r2SCAN meta-GGA run on Hf2RuN (Immm) finished: lowest optical-branch frequency at the BZ center (negative for an imaginary mode) = 33.68 cm^-1
MACE-MPA-0 (machine-learned potential) run on Lu2AuZn (Pm) finished: lowest optical-branch frequency at the BZ center (negative for an imaginary mode) = 52.60 cm^-1